Calculated properties

Compound, Space group, Functional, Result
trigonal ScGaAlN3, P3m1, PBEsol on HSE06 bands + spin-orbit coupling, "electron mobility averaged over all directions at 300 K 222.7 cm²/(V s); μe,ab (300 K) 228.1 cm²/(V s); μn (∥ c, T = 300 K) 211.8 cm²/(V s); directionally averaged electron mobility in the plane of the applied strain at T = 300 K 228.1 cm²/(V s); electron mobility μe normal to the strain plane at 300 K 211.8 cm²/(V s); μp at 300 K (isotropic average) 104.4 cm²/(V s)"
cubic HfNb, Fd-3m, r2SCAN, N(E) within ~0.2 eV of EF 1.567 states/eV per atom; avg. Fermi velocity vF 4.246 10⁵ m/s
monoclinic Cs3K3Br2ClI3, Cm, PBEsol, me* 0.35 m_0
rhombohedral BaCaSbBr, R-3m, PBEsol, "wavenumber of the lowest-lying optical phonon at the Brillouin zone centre (negative if imaginary) 42.63 cm^-1; average high-frequency dielectric constant 5.881; isotropic average of the lattice thermal conductivity tensor at 300 K 1.399 W/(m K); lattice contribution to the thermal conductivity normal to the c axis at 300 K 1.362 W/(m K); c-axis component of the lattice thermal conductivity tensor at 300 K 1.474 W/(m K); κl,avg (300 K, no isotope scattering) 1.403 W/(m K)"